DFT results

Formula  Symmetry  System  Method  Remark  Result  measured
CdCr2VO6  R3  -  mTASK  -  largest single-site spin moment (m<sub>max</sub>) 3.151 μB  -
Cu<sub>2</sub>CdHfSe<sub>4</sub>  Aem2  -  DFT (PBEsol)  -  enthalpy of formation -0.48 eV atom⁻¹  -
CO2  Pa-3  at 8 GPa  r²SCAN+D4  doubtful  average electron effective mass 4.18 m0  -
ScAlPAs  Cm  -  hybrid DFT (HSE06)  -  strong-absorption onset (α = 10 μm⁻¹) 1.724 eV; power reflection coefficient at 589 nm 40.90 %; real refractive index (589 nm) 4.399; absorption index k at 589 nm 0.789; real refractive index (193 nm) 1.772; absorption index k at 193 nm 2.385  -
C<sub>6</sub>H<sub>4</sub>F<sub>4</sub>Br<sub>2</sub>N<sub>2</sub>  P-1  -  PET-MAD-S 1.6+D3(BJ) (machine-learned potential)  -  enthalpy of formation -0.52 eV atom⁻¹  -
Mo3Co3Ag  R3m  at 8 GPa  DFT (PBEsol)  -  N(E) within ~0.2 eV of E<sub>F</sub> 1.056 states/eV per atom; spin polarization near E<sub>F</sub> -2.52 %; largest single-site spin moment (m<sub>max</sub>) 0.729 μB  -
K<sub>2</sub>SeCl<sub>2</sub>Br<sub>4</sub>  I4/m  -  hybrid DFT (HSE06)  -  average electron effective mass 0.55 m0  -
InGaS2  P3m1  on the lattice of InGaSe2  HSE06+D3  -  bulk modulus K 11 GPa  -
Be<sub>3</sub>ZnS<sub>2</sub>Te<sub>2</sub>  P3m1  -  AK13  -  computed band-gap energy 2.03 eV  -
Sr<sub>2</sub>HgGe  Pm-3m  -  hybrid DFT (HSE06)  -  computed band-gap energy 0.00 eV  -
SbS<sub>2</sub>  C2/m  -  PET-MAD-S 1.6+D3(BJ) (machine-learned potential)  -  atomic volume 23.9 Å^3/atom  -
Fe<sub>5</sub>Ge  P-3m1  -  BEEF-vdW  -  enthalpy of formation -0.08 eV atom⁻¹  -
HfNbPtS<sub>6</sub>  P3m1  +2% uniaxial strain along [11-20], other dimensions held  SCAN+rVV10  -  N(E) within ~0.2 eV of E<sub>F</sub> 0.269 states/eV per atom  -
Sr<sub>2</sub>MgPd<sub>4</sub>Sb<sub>3</sub>  P-4m2  -  revTPSS  -  computed band-gap energy 0.00 eV  -
Sn<sub>5</sub>S<sub>2</sub>Se<sub>2</sub>Te  R3m  +0.8% biaxial strain in the (10-10) plane  DFT (PBEsol)  -  atomic volume 26.3 Å^3/atom  -
KMgIrCl6  P312  -  PET-MAD-S 1.6 (machine-learned potential)  -  minimum optical phonon frequency ω<sub>min</sub> at the Γ point (imaginary modes negative) 78.40 cm⁻¹  -
PtSi<sub>4</sub>  Ccce  -  DFT (r2SCAN)  -  atomic volume 15.3 Å^3/atom  -
MgMn<sub>3</sub>SeTe<sub>3</sub>  Amm2  -  DFT (PBEsol)  not the ground state  enthalpy of formation -0.14 eV atom⁻¹  -
Ba<sub>2</sub>MgBi<sub>2</sub>  Cmc2<sub>1</sub>  -2.4% uniaxial strain along [010]  hybrid DFT (HSE06)  -  computed band-gap energy 0.92 eV  -
Cs<sub>4</sub>CrGeBr<sub>12</sub>  R-3m  -3% uniaxial strain along [0001]  CHGNet 0.3.0 (machine-learned potential)  -  atomic volume 36.0 Å^3/atom  -
MgIrNiIn  F-43m  -  PBEsol+DMFT  -  computed band-gap energy 0.00 eV  -
ordered Ga<sub>0.25</sub>Al<sub>0.75</sub>As  R3m  -3% biaxial strain in the (0001) plane  HSEsol  -  computed band-gap energy 1.66 eV  unstrained Ga0.25Al0.75As (alloy, F-43m): band gap = 2.0 eV (300 K, indirect, Schottky barrier photoresponse)
BaLaMn<sub>2</sub>S<sub>5</sub>  P4/mmm  -0.75% biaxial strain in the (001) plane  hybrid DFT (HSE06)  -  computed band-gap energy 0.00 eV  -
C26H12Br4FeO2S12  C2/c  +2% biaxial strain in the (001) plane, other dimensions held  rVV10  -  net magnetic moment μ 0.09 μB per atom  -